Crystal	Case	Method	Remark	Vacuum level difference between the polar faces (positive minus negative) [eV]
unsupported (111) nanosheet of 5 cation layers taken from the cubic P-43m polymorph of HfO2	at -6% biaxial strain, bare, held to its symmetry	r²SCAN on r²SCAN+rVV10 geometries	not checked against measurements; keeps its phase only while its symmetry is held	-0.32